r2SCAN with HSE06 band edges run on K₃MnCrO₈ (R3m, #160), praseodymium incorporated on the potassium sublattice (PrK), site at 0 0 0, multiplicity 3, Wyckoff letter a (remark: further charges may be stable; 4f levels left out) finished: E(2+/+) - E_VBM = 0.51 eV, E_CBM - E(2+/+) = 1.54 eV
HSE06 run on HfZrO4 (Pc), Al on Zr's site next to F on O's site, an ordered alloy finished: E_bind (positive means attraction) for (Al_Zr–F_O)• from Al_Zr× + F_O• = 0.19 eV, E_bind (positive means attraction) for (Al_Zr–F_O)× from Al_Zr′ + F_O• = 0.56 eV, E_bind (positive means attraction) for (Al_Zr–F_O)′ from Al_Zr′ + F_O× = 0.42 eV, E_bind (positive means attraction) for (Al_Zr–F_O)′′ from Al_Zr′ + F_O′ = 0.25 eV
r2SCAN run on Rb₂Co₃S₄(110) (Ibam, #72), terminated by half a plane of Co over 2 S and Rb finished: energy of occupied surface states above the valence band maximum = 0.26 eV, unoccupied surface-state depth (Ec − Ess) = 0.18 eV, azimuthally averaged tensile surface stress = 0.1 N/m
r2SCAN with HSE06 band edges run on ullmannite-type IrSbSe, arsenic incorporated on the selenium sublattice (AsSe), at the chemical potential limit most favorable to the defect finished: midgap formation energy = 0.33 eV
HSE06 run on K₂MnV₂O₇(001) (P4̄2₁m, #113), terminated by 2 K over 2 O, from the bulk band edges finished: conduction band minimum below the vacuum level = 0.66 eV
HSE06 run on Sr₁.₅Ba₀.₅Ti₆O₁₃ (C2/m, #12), statistically disordered mixed crystal finished: theoretical band gap Eg = 1.37 eV
r2SCAN+rVV10 run on orthorhombic GeS2 (Fdd2), self-trapped hole finished: polaron binding energy = 0.17 eV, energy level above the valence band maximum = 0.66 eV, strain energy of the distorted lattice = 0.49 eV
r2SCAN run on rock salt zinc monoxide(210) (Fm3̄m, #225), terminated by ZnO over ZnO finished: theoretical band gap at the surface = 1.42 eV
r2SCAN+U run on VTiO3 (C2/c), random alloy finished: mean absolute spin magnetic moment within V atomic spheres = 1.90 μ_B, mean absolute spin magnetic moment within Ti atomic spheres = 0.11 μ_B
r2SCAN+rVV10 with HSE06 band edges run on GaAl₄Sb₅ (Imm2, #44), antimony-on-aluminum antisite (SbAl), Wyckoff position 4d (0, 0.4, 0.0) finished: E(2+/+) - E_VBM = 0.43 eV, E_CBM - E(2+/+) = 1.17 eV, E(+/0) - E_VBM = 0.86 eV, E_CBM - E(+/0) = 0.74 eV, E(0/−) - E_VBM = 1.51 eV, E_CBM - E(0/−) = 0.09 eV
r2SCAN run on RbOH (Cmc21), (110) surface, ending in H over O, from the bulk band edges finished: conduction band minimum below the vacuum level = 0.30 eV
r2SCAN run on SrAu₂Si₂ (I4/mmm, #139), dilute-limit Co incorporation (remark: it replaces Au) finished: solution energy E_sol at solute saturation = 1.36 eV, ΔV on adding the solute = -7.5 Å³ per solute atom, μ_solute = 1.5 μ_B
r2SCAN+rVV10 with HSE06 band edges run on K5AgO2S (P4/mmm), F on O's site finished: number of unpaired spins in charge state +1 = 0.00, number of unpaired spins in charge state 0 = 1, number of unpaired spins in charge state -1 = 0.00
HSE06 run on monoclinic hafnium(IV) oxide, strontium incorporated on the hafnium sublattice adjacent to magnesium incorporated on the hafnium sublattice (SrHf–MgHf) (remark: Mg_Hf–Sr_Hf(-4) may not be converged; shallow levels aren't counted) finished: min. stable charge state = -4 e
r2SCAN run on monoclinic zirconium(IV) oxide (P2₁/c, #14), lanthanum incorporated on the zirconium sublattice adjacent to aluminum incorporated on the zirconium sublattice (LaZr–AlZr) (remark: the host may rearrange around Al_Zr–La_Zr(0)) finished: E_bind (positive means attraction) for (Al_Zr–La_Zr)× from Al_Zr× + La_Zr× = 1.79 eV
r2SCAN run on NaPt₃B(0001) (P6/mmm, #191), terminated by Na over 3 Pt and, on the other side, terminated by 3 Pt over NaB₂ finished: average surface energy of the two slab faces = 1.37 J/m2, mean surface stress (fxx + fyy)/2 (tension positive) = 1.8 N/m
HSE06 run on K₂Sn₂O₃(100) (I2₁3, #199), terminated by half a plane of K₄O₂ over O, from the bulk band edges (remark: The ionisation energy lies outside the usual range, so it may be wrong) finished: conduction band minimum below the vacuum level = -0.44 eV
r2SCAN with HSE06 band edges run on defect chalcopyrite zinc aluminum selenide, selenium-on-aluminum antisite (SeAl), 2b site (0, 0, 0.5) (remark: further charges may be stable) finished: number of unpaired spins in charge state +1 = 0.00, number of unpaired spins in charge state 0 = 1, number of unpaired spins in charge state -1 = 0.00, number of unpaired spins in charge state -2 = 1, number of unpaired spins in charge state -3 = 0.00
r2SCAN run on copper silver sulfide(001) (Pnma, #62), terminated by Cu over Ag finished: azimuthally averaged tensile surface stress = -0.1 N/m
r2SCAN with HSE06 band edges run on Sc₃Ga₅O₁₂ (Ia3̄d, #230), vacancy on the gallium sublattice (VGa), on the 24d position, fractional coordinates 0.38, 0, 0.25 finished: E(3+/2+) - E_VBM = 0.97 eV, E_CBM - E(3+/2+) = 4.47 eV, E(2+/+) - E_VBM = 1.59 eV, E_CBM - E(2+/+) = 3.85 eV, E(+/3−) - E_VBM = 2.11 eV, E_CBM - E(+/3−) = 3.34 eV
r2SCAN with HSE06 band edges run on Ba₂InO₃F (P4/nmm, #129), oxygen-on-fluorine antisite (OF) (remark: further charges may be stable) finished: number of unpaired spins in charge state 0 = 1, number of unpaired spins in charge state -1 = 0.00
r2SCAN run on Ta3Ge (P42/n), (001) surface, ending in Ge (out of TaGe) over Ta (out of TaGe) and Ta finished: outward relaxation of surface Ge atoms relative to the slab center = 0.00 Å
r2SCAN with HSE06 band edges run on LuBiO₃ (Pnma, #62), nitrogen incorporated on the oxygen sublattice (NO), Wyckoff 8d, x = 0.18, y = 0.56, z = 0.67, optimal growth conditions for forming this defect (remark: further charges may be stable) finished: midgap formation energy = 2.74 eV
HSE06 run on K₃Ho(PO₄)₂(100) (P2₁/m, #11), terminated by half a plane of K over O, from the bulk band edges (remark: 4f levels left out) finished: ionization potential = 5.38 eV
HSE06 run on Sr2YTaO6 (I4/m), (001) surface, ending in YTaO4 over O, from the bulk band edges finished: ionization potential = 6.00 eV
HSE06 run on Sr₁.₂₅Ca₀.₇₅SiO₄ (P2₁/c, #14), statistically disordered mixed crystal finished: theoretical energy gap including spin-orbit interaction = 6.35 eV, theoretical band gap bowing parameter = 0.52 eV
r2SCAN run on Ca₇Ni₄Sn₁₃(100) (P4/m, #83), terminated by half a plane of Ca over Sn finished: vacuum work function = 3.18 eV
r2SCAN with HSE06 band edges run on TiSi2-type RuAl₂, carbon incorporated on the aluminum sublattice (CAl) (remark: further charges may be stable) finished: E(−/2−) - E_VBM = 0.37 eV, E_CBM - E(−/2−) = 0.22 eV
r2SCAN with HSE06 band edges run on chalcopyrite magnesium silicon arsenide, phosphorus incorporated on the silicon sublattice (PSi), at the chemical potential limit most favorable to the defect (remark: further charges may be stable) finished: charge-state +1 formation energy (EF at the VB maximum) = 0.25 eV, charge-state 0 formation energy (EF at the VB maximum) = 1.70 eV, charge-state -1 formation energy (EF at the VB maximum) = 3.13 eV, charge-state -2 formation energy (EF at the VB maximum) = 5.37 eV, charge-state -3 formation energy (EF at the VB maximum) = 7.49 eV
r2SCAN+U run on Sr3Ni2O6 (R-3c), neutral Sr vacancy, Sr-rich finished: formation energy = 8.31 eV
r2SCAN+rVV10 with HSE06 band edges run on AgCd2InS4 (I-42m), In vacancy (remark: further charges may be stable) finished: E(3+/2+) - E_VBM = 0.07 eV, E_CBM - E(3+/2+) = 1.70 eV, E(2+/+) - E_VBM = 0.31 eV, E_CBM - E(2+/+) = 1.45 eV, E(+/0) - E_VBM = 0.59 eV, E_CBM - E(+/0) = 1.17 eV
r2SCAN on a learned potential's paths run on CuBS2 (I-42d), Cu migration by the interstitial mechanism, charge: 1, path: the easiest finished: migration barrier = 0.09 eV